Computed values

Crystal; Case; Functional; Remark; out-of-plane IR intensity per cell [km/mol]
alpha-cristobalite SiO₂ (101) surface carrying 4.9 × 10¹⁴ single silanols/cm²; "band of the C-O stretch of O bonded to C and Hf (mixed with the rock of CH3 bonded to C; the lower in wavenumber of 2 such; 2 modes per cell) at the reacting site after the step O-H* + Hf(OiPr)4 → O-Hf(OiPr)3* + iPrOH, 1.6 nm² cell"; DFT-PBEsol; "not checked against measurements; another conformer than in r2SCAN+rVV10; the product may have lower forms"; 200